Simulation summary

formula; symmetry; case; theory; remark; highest zone-center phonon frequency [cm⁻¹]
ilmenite-type ZnSiO3; -; -2.25% strain applied along the [1-100] axis; DFT (PBEsol); without LO-TO splitting; 788
CaSc2SnO6; R3; on the lattice of CaY2SnO6; DFT (PBEsol); without LO-TO splitting; 560
HfZr5Rh4Cu2; I4mm; (110) biaxial strain, ε = +3%; PET-OMat-S (machine-learned potential); without LO-TO splitting; 214
Mg3HgO4; Pmmm; -; DFT (PBEsol); without LO-TO splitting; 561
TiMg; P4/nmm; -; EAM (force field); without LO-TO splitting; 291
Pt7Ni2; P-31m; at a pressure of 5 GPa; DFT (PBEsol); without LO-TO splitting; 225
AsSI; P21/m; on the lattice of AsSBr; rVV10; without LO-TO splitting; 302
GaAl4N2P3; I-4m2; -; DFT (PBEsol); without LO-TO splitting; 579
Cd3Zn2Se2Te3; R3m; (0001) biaxial strain, ε = -0.75%; DFT (PBEsol); without LO-TO splitting; 219
ZnCd4SSe4; Imm2; applied [100]–[010] shear of +1.5%; Stillinger-Weber (force field); without LO-TO splitting; 411
CdHe2TiF6; Fm-3m; -; DFT-LDA; without LO-TO splitting; 691
Be2Zn3S2Se3; R3m; -; DFT (r2SCAN); without LO-TO splitting; 587
Ba3In2Zn; P4/mmm; -; PET-OMAD-S (machine-learned potential); without LO-TO splitting; 97
MgBeGe2As4; I-4; -; BEEF-vdW; without LO-TO splitting; 462
MgZnSe2; R3m; at a pressure of 1.5 GPa; DFT (PBEsol); without LO-TO splitting; 306
SnSi2Ge2; Cm; -; hybrid DFT (HSE06); without LO-TO splitting; 409